DFT results

MoWS4 [P-6m2], +1.5% [0001] uniaxial strain, lateral dimensions fixed | PET-OMAD-S+D3(BJ) (machine-learned potential) (remark: without LO-TO splitting) | highest zone-center phonon: 466 cm-1
CdNb [Pmma], (001) plane strained biaxially by +0.5% | CHGNet 0.3.0 (machine-learned potential) | energy relative to the unstrained cell: 0.471 meV/atom | mean in-plane stress, positive in tension: 0.804 GPa
rock-salt YSe | DFT-r2SCAN | bulk modulus: 84 GPa [observed: bulk modulus 82 GPa]
Li4ClI3 [P3m1] | MACE-MPA-0+D3(BJ) (machine-learned potential) | lowest optical phonon at the zone centre (negative if imaginary): 22.03 cm⁻¹